Simulation summary

R32 Ni3Se2(10-11) on P4/nmm LaOCl(001) by r²SCAN+rVV10 (remark: this method failed a lab check: work of separation) -> ideal work of separation 0.683 J/m^2
Fm-3m Ag(111) on P2/c ScTaO4(110), fit 2 by r²SCAN+rVV10 (remark: this method failed a lab check: work of separation) -> ideal work of separation 0.590 J/m^2
trigonal Sm2O2S(0001)/cubic AlP(111)B heterojunction, lattice match 3 by r²SCAN+rVV10 with HSE06 band edges (remark: 4f levels left out) -> VBO (Sm2O2S − AlP) -0.613 eV, CBO (Sm2O2S − AlP) 1.05 eV
cubic Bi4Si3O12(100) contacted by bct In(001) by r²SCAN+rVV10 with HSE06 band edges (remark: this method failed a lab check: a barrier's change between two metals on one substrate) -> barrier height Φ_Bn 1.88 eV, barrier height Φ_Bp 2.96 eV
Fm-3m Ca(110) on R3c BiAlO3(11-20) by r²SCAN+rVV10 with HSE06 band edges (remark: this method failed a lab check: a barrier's change between two metals on one substrate) -> barrier height Φ_Bn 0.731 eV, barrier height Φ_Bp 2.95 eV
InAlP2(110) with an Os overlayer by r²SCAN -> interfacial energy γ 1.81 J/m^2
BaZrN2 (P4/nmm) by r²SCAN+rVV10 -> average volume per atom 18 Å³ per atom
Pt on CdZnTe2(110) by r²SCAN -> interfacial energy γ 0.398 J/m^2
protactinium nitride (Fm-3m, #225) by r²SCAN with HSE06's edges -> electron injection barrier E_CBM − E_F at the junction with GaN(10−10) (r2SCAN, HSE06-corrected band edges) 1.11 eV, hole Schottky barrier at the interface with GaN(10−10) from r2SCAN using HSE06 band edges 2.09 eV
film of monoclinic Co2Al9(101) on orthorhombic TiSi(001) by r²SCAN+rVV10 -> ideal work of separation 3.28 J/m^2, minimum atom–atom distance between film and substrate 2.23 angstrom, ΔΦ (Co2Al9 relative to TiSi) 0.259 eV
CdMgTe (Cd content 37.5%)/Cd0.375Mg0.625S0.375Te0.625 interface grown on CdSe0.625Te0.375(001) by HSE06 with spin–orbit coupling -> CBO (Cd0.375Mg0.625S0.375Te0.625 − Cd0.375Mg0.625Te) -0.401 eV, VBO (Cd0.375Mg0.625Te − Cd0.375Mg0.625S0.375Te0.625) 0.273 eV, theoretical band gap E_g of Cd0.375Mg0.625Te 2.25 eV, theoretical band gap E_g of Cd0.375Mg0.625S0.375Te0.625 2.12 eV
V5Se8 (C2/m, #12) by r²SCAN+rVV10 -> theoretical band gap 0.0 eV
film of cubic ZrN(100) on cubic RbCl(100), lattice match 2 by r²SCAN+rVV10 (remark: this method failed a lab check: work of separation) -> ideal work of separation 0.358 J/m^2
film of AlB2-type YbSi2(10-11) on orthorhombic perovskite BaTiO3(010) by r²SCAN+rVV10 (remark: this method failed a lab check: work of separation) -> ideal work of separation 1.44 J/m^2
film of hexagonal Ta3AlC2(0001) on tetragonal CuAlS2(101) by r²SCAN+rVV10 -> minimum atom–atom distance between film and substrate 2.45 angstrom, interfacial dipole 0.578 eV
MoSTe on MoTe2 by r²SCAN+rVV10 with HSE06 band edges (remark: this method failed a lab check: barrier for holes) -> VBO (MoTe2 − MoSTe) -0.291 eV
film of trigonal Te(10-10) on marcasite-type OsSb2(010) by r²SCAN+rVV10 -> ideal work of separation 0.884 J/m^2, minimum atom–atom distance between film and substrate 2.60 angstrom, interfacial dipole -0.205 eV
Si(111) with a ScSi overlayer by r²SCAN -> interfacial energy γ 1.04 J/m^2
Fm-3m Xe(111) on R-3m Sr3V2O8(0001) by r²SCAN+rVV10 -> ideal work of separation 0.212 J/m^2, minimum atom–atom distance between film and substrate 3.49 angstrom, interfacial dipole 0.128 eV
I4/mcm CoSn2(110) on Fm-3m Al(100) by r²SCAN+rVV10 -> ideal work of separation 1.85 J/m^2, minimum atom–atom distance between film and substrate 2.37 angstrom, ΔΦ (CoSn2 relative to Al) 0.169 eV
cubic LaAlO3(100) contacted by tetragonal Pd4Se(001), lattice match 2 by r²SCAN+rVV10 with HSE06 band edges (remark: this method failed a lab check: a barrier's change between two metals on one substrate) -> barrier height Φ_Bn 1.83 eV, barrier height Φ_Bp 3.03 eV
film of hexagonal ScTe(10-10) on body-centered cubic W(110) by r²SCAN+rVV10 -> ideal work of separation 1.46 J/m^2, minimum atom–atom distance between film and substrate 2.70 angstrom, ΔΦ (ScTe relative to W) -1.38 eV
LaAl0.5In0.5O3/Sr0.5Pb0.5TiO3 on LaAl0.5In0.5O3(001) by a dielectric-dependent hybrid with spin–orbit coupling -> VBO (LaAl0.5In0.5O3 − Sr0.5Pb0.5TiO3) -1.07 eV, theoretical band gap E_g of LaAl0.5In0.5O3 6.27 eV, theoretical band gap E_g of Sr0.5Pb0.5TiO3 2.60 eV
Pnnm PtGe2(110) on Pnma LaInO3(001) by r²SCAN+rVV10 with HSE06 band edges (remark: this method failed a lab check: a barrier's change between two metals on one substrate) -> barrier height Φ_Bn 1.80 eV, barrier height Φ_Bp 2.55 eV
film of orthorhombic Sr2Ta2O7(010) on cubic IrP3(110) by r²SCAN+rVV10 -> ideal work of separation 0.931 J/m^2, minimum atom–atom distance between film and substrate 2.18 angstrom, interfacial dipole -0.421 eV
Fm-3m Co2MnGe(111) on P-3m1 Pd3P2S8(0001) by r²SCAN+rVV10 with HSE06 band edges (remark: this method failed a lab check: a barrier's change between two metals on one substrate) -> barrier height Φ_Bn 1.02 eV, barrier height Φ_Bp 1.51 eV
Fm-3m ZrN(100) on Im-3m W(100) by r²SCAN+rVV10 -> ideal work of separation 6.42 J/m^2, minimum atom–atom distance between film and substrate 2.18 angstrom, ΔΦ (ZrN relative to W) -2.12 eV
film of 3C-Ag(110) on cubic MgAg(110) by r²SCAN+rVV10 -> ideal work of separation 2.02 J/m^2, minimum atom–atom distance between film and substrate 2.66 angstrom, ΔΦ (Ag relative to MgAg) 0.0730 eV
cubic InSb(111)B contacted by hexagonal NbAu2(10-10), lattice match 3 by r²SCAN+rVV10 with HSE06 band edges (remark: this method failed a lab check: a barrier's change between two metals on one substrate) -> barrier height Φ_Bn -0.233 eV, barrier height Φ_Bp 0.321 eV
P6/mmm ThIr5(10-10) on P-3m1 Ge2Sb2Te5(0001) by r²SCAN+rVV10 (remark: this method failed a lab check: work of separation) -> ideal work of separation 2.11 J/m^2
film of face-centered cubic Al(111) on orthorhombic CrB(111) by r²SCAN+rVV10 -> ideal work of separation 3.04 J/m^2, minimum atom–atom distance between film and substrate 2.08 angstrom, ΔΦ (Al relative to CrB) -1.02 eV
R-3 MgPdF6(0001) on P63/mmc WSe2(0001) by r²SCAN+rVV10 with HSE06 band edges -> VBO (MgPdF6 − WSe2) -3.62 eV, CBO (MgPdF6 − WSe2) -0.797 eV